First-principles data

β-AgO3V [Cm], self-trapped hole; r²SCAN; energy gain upon self-trapping 0.25 eV; level position above the VBM 0.64 eV; strain energy of the distorted lattice 0.39 eV
Mg2P4SiSn [I-4], self-trapped hole; r²SCAN (remark: no self-trapped carrier was found); energy gain upon self-trapping 0.00 eV